First-principles data

Compound; Space group; Case; Theory; Result
2H-NbS2; -; under biaxial strain of -2.4% in the (0001) plane; r2SCAN+D3(BJ); wavenumber of the lowest-lying optical phonon at the Brillouin zone centre (negative if imaginary) 34.42 cm^-1
BaGa2IrRh; I-4m2, no. 119; -; PBEsol; "C33 86.61 GPa; C44 40.74 GPa; polarization-averaged intraband plasma energy 2.638 eV; intraband plasma energy for polarisation parallel to the basal plane 2.650 eV; ρ_0λ averaged over transport directions 33.25 10⁻¹⁶ Ω m²; basal-plane ρλ 35.15 10⁻¹⁶ Ω m²"
Pt2CuGa; P4/mmm; -; AM05; "DOS within ~0.2 eV of E_F 0.197 states/eV per atom; average band velocity magnitude at E_F 5.180 10⁵ m/s"
Ca4S5Sr2Te; C2, no. 5; -; mTASK; computed E_g 3.9 eV
Ag2LaSn2Sr; P-3m1, no. 164; keeping the SrLaAg2Ge2 lattice; r2SCAN; product of resistivity and electron mean free path along the c direction 116.0 10⁻¹⁶ Ω m²
tetragonal scheelite LuNbO4; -; under biaxial strain of +1% in the (001) plane; r2SCAN; "cell parameter a 5.186 Å; c-axis length 10.75 Å; mass per unit volume 7.626 g/cc; average nearest-neighbor distance 1.952 Å; minimum first-shell distance around Lu 2.313 Å; longest Lu–neighbour distance in the first coordination sphere 2.337 Å"
Hg2ZnSeTe2; Imm2; at 1.5 GPa; HSE06; computed E_g 0.4 eV
K4PdPtS4; Cm; -; PET-OMAD-S (machine-learned potential); "shear modulus (VRH average) 14.62 GPa; E_VRH 38.54 GPa; highest Γ-point phonon frequency of the simulation cell 343.6 cm^-1; formation energy referenced to the Cmc21 phases of K2PtS2 and K2PdS2 -0.363 meV per atom; Poisson's ratio (Voigt–Reuss–Hill average) 0.318; isotropic aggregate V_P 3.701 km/s"